DFT results

According to HSE06@PBE, an ultrathin sheet of Mg$_{4}$H$_{2}$O$_{5}$ in P-3m1 (2 layers thick) has an electron affinity of 0.8 eV. At the HSE06 level, the (110) surface of zinc-blende GaSb in F-43m (17.3 Å film) shows an electron affinity of 3.8 eV. In experiments on the (110) surface of GaSb (F-43m), the electron affinity is 4.06 eV (single crystal, (110) face, photoelectric threshold minus gap). According to r²SCAN, a sheet of InSbTe3 has an electron affinity of 5.1 eV. According to LDA, the (11-20) facet of Ge$_{5}$Si in P3m1 (8.1 Å film with H-terminated surfaces) has an electron affinity of 3.6 eV. At the r²SCAN level, the (110) facet of 3C-AlN (12.4 Å thick) shows an electron affinity of 2.6 eV. Experiment gives AlN (P63mc) an electron affinity of 1.9 eV. According to PBEsol, an ultrathin sheet of PtTeS has an electron affinity of 4.4 eV. According to HSE06@PBE, the (010) surface of InGa3AlAs5 in Cm (4.1 Å film) has an electron affinity of 3.4 eV. According to PBE, the (010) surface of Pb6S5Se in C2/m (12.6 Å film) has an electron affinity of 3.3 eV. At the HSE06@PBE level, the (010) facet of ordered GaP$_{0.25}$As$_{0.75}$ in Cm (4.0 Å thick) shows an electron affinity of 3.5 eV. At the HSE06@PBE level, the (001) facet of HfGeO$_{4}$ in I4$_{1}$/a (8.0 Å thick) shows an electron affinity of 3.6 eV. At the HSE06@PBE level, the (100) facet of PbCdSe$_{2}$ in Pmn2$_{1}$ (8.1 Å thick) shows an electron affinity of 3.8 eV. According to HSEsol, the (0001) surface of beta-Si3N4 in P63/m (7.3 Å film) has an electron affinity of 3.4 eV. As measured, Si3N4 (amorphous) has an electron affinity of 2.1 eV. According to r²SCAN, the (110) facet of c-BN (16.7 Å thick) has an electron affinity of 3.8 eV. In the lab, BN (cubic, F-43m) shows an electron affinity of -0.3 eV. According to rVV10, a sheet of WMoO6 in Pm (2 layers) (remark: doubtful) has an electron affinity of 8.1 eV. According to rev-vdW-DF2, an ultrathin sheet of GeBi$_{2}$Te$_{4}$ in R-3m (1 monolayer) has an electron affinity of 4.4 eV. At the PBEsol+D3 level, the (110) facet of NaCl-type LiI (4.3 Å thick) shows an electron affinity of 1.7 eV. In experiments on LiI (Fm-3m), the electron affinity is 1.4 eV. According to PBE+D3(BJ), a sheet of Al2SeS in R3m (2 layers) (remark: doubtful) has an electron affinity of 4.0 eV. According to HSE06, the (11-20) facet of β-NaS (4.5 Å thick) has an electron affinity of 1.5 eV. According to LDA, the (11-20) surface of CuGaS2 in P3m1 (3.7 Å film) has an electron affinity of 3.6 eV. According to PBE, a (0001) thin film of Ba$_{3}$GaN$_{3}$ (about 8 Å thick, orientation given in the ordered crystal's axes, with aluminum in place of the outermost gallium) has an electron affinity of 2.2 eV. According to LAK, the (100) facet of tetragonal ZrO$_{2}$ (9.0 Å thick) has an electron affinity of 1.9 eV. Measurements on ZrO2 (phase not stated) find an electron affinity of 2.5 eV. At the PBEsol level, a (11-20) thin film of GaAl$_{2}$Sb$_{3}$ (approx. thickness: 9 Å, orientation: {110} (parent cubic basis), substitution: As for outermost Sb) shows an electron affinity of 4.2 eV. At the r²SCAN level, the (11-20) facet of YTeCl in P6$_{3}$mc (8.5 Å thick) shows an electron affinity of 3.4 eV. At the PBE level, an ultrathin sheet of 1T-SnSe$_{2}$ in P-3m1 (1 monolayer) shows an electron affinity of 5.0 eV. Measurements on SnSe2 (P-3m1) find an electron affinity of 5.18 eV (n-type). At the r2SCAN+D3(BJ) level, a sheet of β-GaS in P63/mmc (1 layer) shows an electron affinity of 3.7 eV. According to PBE, an ultrathin sheet of rhombohedral Bi$_{2}$Se$_{3}$ (3 layers thick) has an electron affinity of 5.1 eV. According to PBE+D3, the (100) facet of tetragonal perovskite BaPbO$_{3}$ (9.0 Å thick) has an electron affinity of 5.7 eV. According to SCAN, an ultrathin sheet of ZrSn$_{2}$S$_{6}$ has an electron affinity of 5.7 eV. At the HSE06@PBE level, an ultrathin sheet of MoSe$_{2}$ shows an electron affinity of 3.3 eV. According to LDA, an ultrathin sheet of ordered AlTe$_{0.5}$Se$_{0.5}$ (remark: doubtful) has an electron affinity of 3.9 eV. According to LDA, the (11-20) facet of YAlO$_{3}$ in R-3c (10.6 Å thick) has an electron affinity of 3.0 eV. According to HSE06@PBE, the (001) surface of ZnS in P42/mnm (7.6 Å film) has an electron affinity of 3.2 eV. Experimentally, ZnS (zincblende, F-43m) has an electron affinity of 3.9 eV.